Calculated properties

* AlIr (Pm-3m), free-standing 0.57 nm diameter [110] nanowire, 8-atom Al4Ir4 repeat unit: r²SCAN average bond length change upon relaxation from the ideal cut -2.0 %, maximum wire width measured from nucleus to nucleus 4.2 Å
* Ag (Fm-3m), free-standing 0.78 nm diameter [110] nanowire, 8 atoms per repeat: r²SCAN average bond length change upon relaxation from the ideal cut -1.5 %, maximum wire width measured from nucleus to nucleus 6.0 Å
* Al (Fm-3m), free-standing 1.03 nm diameter [100] nanowire, 21 atoms per repeat: r²SCAN average bond length change upon relaxation from the ideal cut -1.1 %, maximum wire width measured from nucleus to nucleus 8.7 Å
* TaN (P-6m2), free-standing 0.73 nm diameter [10-10] nanowire, 20-atom Ta10N10 repeat unit: r²SCAN (remark: magnetic here, unlike the bulk, perhaps spuriously) average bond length change upon relaxation from the ideal cut -3.7 %, maximum wire width measured from nucleus to nucleus 6.4 Å
* W (Im-3m), free-standing 0.6 nm diameter [110] nanowire, 8 atoms in one repeat length: r²SCAN (remark: magnetic here, unlike the bulk, perhaps spuriously) average bond length change upon relaxation from the ideal cut -5.5 %, maximum wire width measured from nucleus to nucleus 4.8 Å
* NiAl (Pm-3m), free-standing 0.42 nm diameter [111] nanowire, 6 atoms per repeat, as Al3Ni3: r²SCAN average bond length change upon relaxation from the ideal cut -3.6 %, maximum wire width measured from nucleus to nucleus 2.4 Å
* Pd2Si (P-62m), free-standing 0.58 nm diameter [2-1-10] nanowire, 12-atom Pd8Si4 repeat unit: r²SCAN (remark: partly reconstructed from the ideal cut) average bond length change upon relaxation from the ideal cut -2.5 %, maximum wire width measured from nucleus to nucleus 5.0 Å
* Al2Cu (I4/mcm), free-standing 0.62 nm diameter [110] nanowire, 18-atom Al12Cu6 repeat unit: r²SCAN (remark: magnetic here, unlike the bulk, perhaps spuriously) average bond length change upon relaxation from the ideal cut -2.0 %, maximum wire width measured from nucleus to nucleus 4.7 Å
* Co (P63/mmc), free-standing 0.45 nm diameter [0001] nanowire, 6 atoms in one repeat length: PBEsol average bond length change upon relaxation from the ideal cut -4.0 %, maximum wire width measured from nucleus to nucleus 2.6 Å
* NbAs (I41md), free-standing 1.25 nm diameter [100] nanowire, 24 atoms per repeat, as Nb12As12: r²SCAN (remark: partly reconstructed from the ideal cut; magnetic here, unlike the bulk, perhaps spuriously) average bond length change upon relaxation from the ideal cut 3.9 %, maximum wire width measured from nucleus to nucleus 12.1 Å
* RuSi (Pm-3m), free-standing 0.57 nm diameter [100] nanowire, 6 atoms per repeat, as Ru3Si3: r²SCAN average bond length change upon relaxation from the ideal cut -3.9 %, maximum wire width measured from nucleus to nucleus 4.2 Å
* Mo (Im-3m), free-standing 0.47 nm diameter [111] nanowire, 3 atoms in one repeat length: r²SCAN (remark: the relaxation wasn't fully converged; magnetic here, unlike the bulk, perhaps spuriously) average bond length change upon relaxation from the ideal cut -7.2 %, maximum wire width measured from nucleus to nucleus 2.2 Å
* Ru2Si (Pnma), free-standing 0.43 nm diameter [100] nanowire, 6-atom Ru4Si2 repeat unit: r²SCAN (remark: magnetic here, unlike the bulk, perhaps spuriously) average bond length change upon relaxation from the ideal cut -4.2 %, maximum wire width measured from nucleus to nucleus 2.4 Å
* NbP (I41md), free-standing 0.93 nm diameter [110] nanowire, 20 atoms per repeat, as Nb10P10: r²SCAN (remark: partly reconstructed from the ideal cut; magnetic here, unlike the bulk, perhaps spuriously) average bond length change upon relaxation from the ideal cut 0.0 %, maximum wire width measured from nucleus to nucleus 7.6 Å